| formula | symmetry | theory | density of states within about 0.2 eV of the Fermi level [states/eV per atom] |
|---|---|---|---|
| NiPtSi2 | Pmn21, no. 31 | PBEsol | 0.275 |